Simulation summary

formula & symmetry & system & method & remark & result \\
\hline
Al1 W1 & P6$_{3}$/mmc & - & HSE06 & - & density of states within about 0.2 eV of the Fermi level 0.424 states/eV per atom; mean Fermi velocity 8.000 10⁵ m/s \\
C1 Ga1 W2 & P6$_{3}$/mmc & at a pressure of 6 GPa & revTPSS & - & volume 13 Å³/atom \\
Ca1 Li2 Na2 P2 & R$\bar{3}$m & fixed Na$_{2}$Li$_{2}$SrP$_{2}$ cell & HSE06 & - & theoretical band gap 1.7 eV \\
α-LiAlO$_{2}$ & - & - & GW (G0W0 from r2SCAN) & - & theoretical band gap 9.6 eV \\
Fe6AlGaSi4 & I4/mmm & +3% uniaxial strain along [001], other dimensions held & rMGGAC & - & theoretical band gap 0.0 eV \\
Sr2Al3Ge & Pmm2 & - & AM05 & - & theoretical band gap 0.0 eV \\
Cu2 Ni3 Y1 & P6/mmm & - & r2SCAN+rVV10 & - & theoretical band gap 0.0 eV \\
Pb1 Sn2 Ta9 & C2/m & (100)-plane biaxial strain: -2.4% & HSE03+SOC & - & volume 18 Å³/atom \\
Al1 Mo1 Ni1 Ta1 & F$\bar{4}$3m & - & SOGGA11 & - & density of states within about 0.2 eV of the Fermi level 0.438 states/eV per atom; mean Fermi velocity 2.238 10⁵ m/s \\
L12 Pt$_{3}$In & Pm$\bar{3}$m & - & r2SCAN+SOC & - & density of states within about 0.2 eV of the Fermi level 0.694 states/eV per atom; mean Fermi velocity 3.597 10⁵ m/s \\
As1 Br1 Te1 & P3m1 & - & PET-OMat-S+D3(BJ) (machine-learned potential) & - & lowest optical phonon at the zone centre (negative if imaginary) 77.87 cm⁻¹; mean lattice thermal conductivity at 300 K 2.844 W/(m K); lattice thermal conductivity across the c axis at 300 K 3.902 W/(m K); lattice thermal conductivity along the c axis at 300 K 0.729 W/(m K); mean lattice thermal conductivity at 300 K with a single isotope of each element 2.864 W/(m K) \\
Br2 I3 In1 K4 & C2/m & - & r2SCAN & doubtful & hole mass (harmonic mean over directions) 0.584 m_e \\
RaCaBr4 & C2/m & - & r2SCAN+D4 & - & mean electronic relative permittivity 3.197; long-wavelength refractive index (mean over directions) 1.788 \\
Pb1 Si1 Sn2 & P$\bar{6}$m2 & - & HSE06 & - & volume 32 Å³/atom \\
Hf1 O1 & P$\bar{6}$2m & - & r2SCAN & - & density of states within about 0.2 eV of the Fermi level 0.023 states/eV per atom \\
Ba1 O8 Sb2 Zr1 & P$\bar{3}$m1 & - & SevenNet-0 (machine-learned potential) & - & volume 19 Å³/atom \\
O4 Pb1 Pt1 & P2/m & - & PBEsol & - & bulk modulus 143 GPa \\
Ag3 Au1 S2 & R32 & - & PBEsol & - & formation energy 0.0 eV/atom \\
α-Ti & P6$_{3}$/mmc & sheared by +1.5% between the [11$\bar{2}$0] and [1$\bar{1}$00] axes & GFN1-xTB (tight binding) & - & lowest optical phonon at the zone centre (negative if imaginary) 151.7 cm⁻¹ \\
Fr4Na4Te3Se & I4mm & +1% uniaxial strain along [110] & HSE06 & - & theoretical band gap 2.4 eV \\
Ag2 Hf1 In1 & F$\bar{4}$3m & - & SCAN & - & density of states within about 0.2 eV of the Fermi level 0.461 states/eV per atom; mean Fermi velocity 5.189 10⁵ m/s \\
In1 Mg1 Pt2 & I4/mmm & - & SevenNet-l3i5 (machine-learned potential) & - & shear modulus (Hill average) 38.52 GPa; Young's modulus (Hill average) 106.3 GPa; elastic constant C11 188.8 GPa; elastic constant C12 114.7 GPa; elastic constant C13 128.1 GPa; elastic constant C33 206.8 GPa \\
Mg5 S2 Te4 Zn1 & P3m1 & - & AM05 & - & electron effective mass 0.21 m_e \\
AgCuZnSiTe4 & I-4 & - & r2SCAN & - & volume 28 Å³/atom \\